Computed values

Q: What does r²SCAN + spin-orbit coupling give for electron transport in Sr2ZrO4 (Pbam)?
A: The thermoelectric power (TEP) at 900 K with doping of 1e+18 per cubic centimetre is -622 μV K⁻¹, the thermoelectric power (TEP) at 900 K with doping of 1e+19 per cubic centimetre is -424 μV K⁻¹, the thermoelectric power (TEP) at 900 K with doping of 1e+20 per cubic centimetre is -234 μV K⁻¹ and the thermoelectric power (TEP) at 900 K with doping of 1e+21 per cubic centimetre is -90 μV K⁻¹.

Q: What does r2SCAN meta-GGA give for Li4OsH6 (R-3c)?
A: The E_form is -0.47 eV atom⁻¹.

Q: What does r2SCAN meta-GGA give for CaGa2 (P6_3/mmc)?
A: The temperature coefficient of resistivity at room temperature is 0.36 % per K, the specific electrical resistance at 77 K is 4.9 μΩ cm, the current-weighted carrier mean free path ℓ (300 K) is 32 nm, the Drude relaxation time at room temperature is 42 fs, the carrier thermal conductivity at room temperature according to the Wiedemann–Franz law is 23 W/(m·K) and the free-carrier plasma frequency is 1.9 eV.

Q: What does r2SCAN meta-GGA give for CaGeS2 (Pmc2_1) (remark: signs depend on the cell's orientation)?
A: The ionic contribution to the Pockels coefficient r33 is 6.63 pm/V, the ionic contribution to the Pockels coefficient r51 is 1.91 pm/V, the ionic contribution to the Pockels coefficient r23 is 3.42 pm/V, the ionic contribution to the Pockels coefficient r42 is 0.41 pm/V and the ionic contribution to the Pockels coefficient r13 is -1.34 pm/V.